Calculated properties

hexagonal NTh [P63/mmc] by DFT-r2SCAN → bulk modulus 156 GPa [lab value: NTh (NaCl-type, Fm-3m): bulk modulus = 175 GPa (synchrotron XRD)]
Cu3NbTe4 [P3m1] by r2SCAN+rVV10 → volume 24.4 Å³/atom
Ti15FeC16 [Im-3m] by DFT-r2SCAN (remark: the magnetic order is undecided) → largest atomic moment 2.36 μB, magnetisation 0.09 T, size of the spin polarisation at Fermi level 17 %, lead of parallel spins over the best other order 0.0 meV per magnetic atom
Li3Ni2As2Cl [I4/mmm] by DFT-r2SCAN → bulk modulus 44 GPa
orthorhombic Ge3N4 [Pnma] by DFT-r2SCAN → formation energy 0.06 eV/atom [lab value: Ge3N4 (phase not stated): formation enthalpy = -65.3 kJ/mol (298 K)]
trigonal AlAsNiSe [P3m1] by r2SCAN+rVV10 → energy above competing phases 80 meV/atom, states at Fermi level 0.30 per eV per atom
monoclinic BaGa5Ti3 [Cm] by DFT-r2SCAN → formation energy -0.49 eV/atom
monoclinic Cl7Fe2Fr [C2/m] by r2SCAN+U → magnetic moment 0.00 μB/atom
hexagonal Cu3FeO9Rh4 [P-6m2] by r2SCAN+U → bulk modulus 195 GPa
ScPd2Pb [Fm-3m] by DFT-r2SCAN → shear modulus 27.4 GPa, Young's modulus 77 GPa
monoclinic Pt5Sb5Ta3 [C2] by DFT-r2SCAN → volume 23.0 Å³/atom
tetragonal Be3P2 [I-42d] by r2SCAN+rVV10 → volume 13.1 Å³/atom
orthorhombic B4MnSc [Pbam] by DFT-r2SCAN → bulk modulus 219 GPa
triclinic Cu5Pd7Rb8S16 [P-1] by r2SCAN+rVV10 → formation energy -0.76 eV/atom
rhombohedral AgNaSc2Se4(0001) [R-3m] by DFT-r2SCAN (remark: may be polar) → surface energy 1.05 J/m2
tetragonal Hf3Tc4Zn [P4/mmm] by DFT-r2SCAN → volume 16.5 Å³/atom